Calculations on Y4ZrCo5 (P4/mmm) with r2SCAN yield a maximum spin moment within an atomic sphere of 1.47 μB.
With r2SCAN+U, we obtain for Ba3PuO6 (P21/c) a maximum spin moment within an atomic sphere of 2.14 μB and an energy difference E_non-AM − EAM between the most stable non-altermagnetic and altermagnetic orders of -1.4 meV per magnetic atom.
With r2SCAN+U, we obtain for Sr2Ti2O5 (Cmmm) a maximum spin moment within an atomic sphere of 0.45 μB.
With r2SCAN, we obtain for Al₅ZnCo₆ (No. 65) a maximum spin moment within an atomic sphere of 0.20 μB.
With r2SCAN, we obtain for Ru₃CrSc₂ (No. 194) a maximum spin moment within an atomic sphere of 2.38 μB, an avg. spin splitting (VBM − 1 eV to VBM) of 0.032 eV, a mean spin-splitting energy over the first 1 eV of the unoccupied bands of 0.027 eV, a maximum spin polarisation of the current of 0.0 % and an energy difference E_non-AM − EAM between the most stable non-altermagnetic and altermagnetic orders of 48 meV per magnetic atom.
Calculations on VSrO₃ (No. 140) with r2SCAN+U yield a maximum spin moment within an atomic sphere of 0.74 μB.
Calculations on AlZnMn₂ (No. 123) with r2SCAN yield a maximum spin moment within an atomic sphere of 3.51 μB and an energy difference E_non-AM − EAM between the most stable non-altermagnetic and altermagnetic orders of -111 meV per magnetic atom.
Calculations on BiCrSe₃O₉ (No. 19) with r2SCAN+U yield a maximum spin moment within an atomic sphere of 2.42 μB, an avg. spin splitting (VBM − 1 eV to VBM) of 0.004 eV, a mean spin-splitting energy over the first 1 eV of the unoccupied bands of 0.012 eV and an energy difference E_non-AM − EAM between the most stable non-altermagnetic and altermagnetic orders of 0.2 meV per magnetic atom.